First-principles data

fluorinated monoclinic HfO2(-111), with 18.3 F per nm², then modified (O replaced by 2 F: 2.3 per nm²), recoil ejection of HfF4 from the surface, whole HfF4 group kicked away from the surface along its normal, ligands shared with neighbours included, 3 Hf-F and 2 F-Hf surface bonds, Hf 1.52 Å below the topmost atom, 1.31 nm² slab cell at 0 K / DFT (r2SCAN) / mean Bader charge on the bonded Hf neighbors before the kick: 2.73 e
metal-insulator-metal stack (amorphous SiO2, Ru(0001) electrodes, O excess of 1.1 atoms/nm²), N on O's site (4.4 Å into the amorphous SiO2 from the electrode's outer plane; nearest its centre are N at 0.0 Å, Si at 1.7 Å and Si at 1.7 Å) in a stack / PBEsol on r2SCAN geometries (remark: atoms' shifts narrowly missed their lab check; one small model of the interface) / initial-state contribution to the defect-induced O 1s binding-energy shift of an atom 4.0 Å from the defect's center: -0.62 eV / initial-state contribution to the defect-induced Si 2p binding-energy shift of an atom 4.1 Å from the defect's center: -0.56 eV
the aqueous cleavage of the Ge-Se bond of GeH2(OH)-SeGeH3 (a cluster model of GeSe) by H3PO4, 3 further explicit waters, etchant at 1 mol/L, direct path with no adduct / PBE0-D3(BJ)/SMD//B3LYP-D4 (remark: this method missed its lab check; the change with temperature is unreliable; rough, as its top isn't a saddle) / log10 of the Eyring rate constant per bond (s⁻¹) at 80 °C and 1 M etchant: -0.3 / log10 of the Eyring rate constant per bond (s⁻¹) at 160 °C and 1 M etchant: 0.2
a shorted capacitor of polar (Pca21) HfO2 (001) between W(110) electrodes, 8 cation planes thick, bcc W strained to fit the film, abrupt single-domain model, polarization counted from cubic fluorite, with 1/2 O added for each outermost cation at its top interface, polarized toward the top interface / PBEsol with a finer k-mesh on r2SCAN+rVV10 geometries (remark: the same calculation in HSE06 missed its lab check) / electron barrier Φ_e at the interface with negative bound polarization charge: 1.57 eV / E_C − E_F at the interface that the polarisation points towards: 1.87 eV / p-type SBH (polarization away from the interface): 2.82 eV / E_F − E_V at the interface that the polarisation points towards: 2.52 eV
single Cl adatom on the Re(0001) surface / transition-state theory on RPBE with r2SCAN+rVV10's prefactor (remark: the same calculation in r2SCAN+rVV10 missed its lab check on barriers) / rate constant k_hop(25 °C) per path, easiest direction: 3e+09 s⁻¹ / rate constant k_hop(100 °C) per path, easiest direction: 1.3e+10 s⁻¹ / rate constant k_hop(250 °C) per path, easiest direction: 7.3e+10 s⁻¹ / rate constant k_hop(400 °C) per path, easiest direction: 1.9e+11 s⁻¹
zinc blende GaP (F-43m, No. 216), point defect Mo_Ga, most favourable atomic arrangement for each defect charge / DFT (r2SCAN) (remark: not checked against measurements) / lowest principal elastic dipole moment at charge 0 (positive sign: defect expands the lattice): 0.7 eV / intermediate eigenvalue of the elastic dipole tensor in charge state 0 (positive for lattice expansion): 0.7 eV / P_1 in the 0 charge state (elastic dipole principal values ordered P_1 ≥ P_2 ≥ P_3, positive for dilatation of the crystal): 2.2 eV
gas-phase ligand exchange SiH2F2 + SiH4 → SiH3F + SiH3F / transition-state theory with Eckart tunneling on r2SCAN-D4//ωB97X-D3(BJ) (remark: not checked against measurements) / log10 of the high-pressure-limit rate constant (cm³ molecule⁻¹ s⁻¹) at 100 °C: -35.5 / log10 of the high-pressure-limit rate constant (cm³ molecule⁻¹ s⁻¹) at 200 °C: -30.7 / log10 of the high-pressure-limit rate constant (cm³ molecule⁻¹ s⁻¹) at 300 °C: -27.5 / log10 of the high-pressure-limit rate constant (cm³ molecule⁻¹ s⁻¹) at 400 °C: -25.3
W_3 adsorbed on Si(100)-(2×1) with every dimer terminated as OH–Si–Si–H and all OH ends on the same side of the row, lowest-energy configuration found, surface reaction allowed / DFT-PBEsol (remark: the same calculation in r2SCAN+rVV10 missed its lab check; may include a change of the surface itself; an atom lies within the surface; includes the cost of raising sunken adatoms to the surface; it reacts with the surface, and a lower structure may well be missing) / E_b/n relative to isolated adatoms (positive = attractive): 0.19 eV
diamond-cubic Ge (Fd-3m, No. 227), Bi_Ge-P_Ge, at the measured lattice, charge +1, spin 1/2, about Cs symmetry, nucleus: Ge with 4 Ge at 2.44 to 2.45 Å, 8.35 Å from the atom with the most spin, mean of 2 alike / DD-PBE0 on HSE06 geometries (remark: this charge is never the stable one; the isotropic part lacks core polarization) / isotropic hyperfine coupling A_iso of the ⁷³Ge nucleus: -17.1 MHz / uniaxial part (A∥ − A_iso)/2 of the Ge-73 hyperfine tensor: -0.63 MHz
silicon-doped Hf0.75Zr0.25O2 in the polar Pca2_1 phase, Si on 3.12% of cation sites, 0 GPa, one Hf23Zr8SiO64 quasirandom supercell, lowest of the unconstrained ferroelectric switching paths found, 32 formula units / HSE06 on r2SCAN+rVV10 geometries (remark: not checked against measurements) / polarization switching barrier: 17.5 meV per formula unit
non-crystalline In–Ga–Zn oxide with [In]:[Ga]:[Zn] = 1:3:2, Zn atom (bonded to 5 O; 3.74 Å from the defect) at interstitial H (charge -1; as a hydroxyl; nearest metals Ga at 2.5 Å, Zn at 2.5 Å, Zn at 2.6 Å, Ga at 2.7 Å and In at 2.9 Å) / DFT (r2SCAN) (remark: such values missed their lab check; a learned potential made the glass; metals trap two of the electrons, and in HSE06 such forms are almost never as stable as charge +1; includes a lasting rearrangement of the glass) / zinc-67 quadrupolar coupling C_Q: -23.5 MHz / electric field gradient asymmetry parameter: 0.48
rock salt MgO, Sc_Mg-Ti_Mg, charge 0, spin 3/2, about C2v symmetry, nucleus: Sc with 6 O at 2.12 to 2.22 Å, part of the defect, 2.71 Å from the atom with the most spin / DD-PBE0 on HSE06 geometries (remark: not checked against measurements) / C_Q(⁴⁵Sc): 3.25 MHz
alpha-quartz SiO2, Ge_Si-V_O, total magnetic moment 1 μB for q = +1 and 0 μB for q = 0, metastable configuration at q = 0 / DFT (r2SCAN) (remark: one charge is never the lowest (negative U); such values missed their lab check) / luminescence band width at 0 K for capture of an electron by the defect with charge +1: 0.65 eV / 0 K emission peak width (FWHM) for capture of a VBM hole by the 0 charge state: 0.60 eV
gas-phase ligand exchange between SiH3I and BH3 to form SiH4 and BH2I / transition-state theory with Eckart tunneling on r2SCAN-D4//ωB97X-D3(BJ) (remark: not checked against measurements) / log10 of the high-pressure-limit rate constant (cm³ molecule⁻¹ s⁻¹) at 100 °C: -17.2 / log10 of the high-pressure-limit rate constant (cm³ molecule⁻¹ s⁻¹) at 200 °C: -16.2 / log10 of the high-pressure-limit rate constant (cm³ molecule⁻¹ s⁻¹) at 300 °C: -15.6 / log10 of the high-pressure-limit rate constant (cm³ molecule⁻¹ s⁻¹) at 400 °C: -15.1
bare Mo(110), C atom (in C10H9Ni; bonded to H and 2 C, and to 2 Mo of the surface) of reacted NiCp2 (split into C10H9Ni (on Mo) and H (on Mo)), coverage 0.89 per nm² / r2SCAN ΔSCF on r2SCAN+rVV10 geometries (remark: its lab check passed, but had no case like this; other products may be lower) / binding energy of the C 1s photoemission line (zero at the Fermi level, calibrated using one measured line): 283.95 eV
CHCHCH adsorbed on Al-terminated NiAl(100) / r2SCAN+rVV10//rev-vdW-DF2 (remark: the same calculation in rev-vdW-DF2 missed its lab check) / formation energy w.r.t. CH4(g) + H2(g): 2.00 eV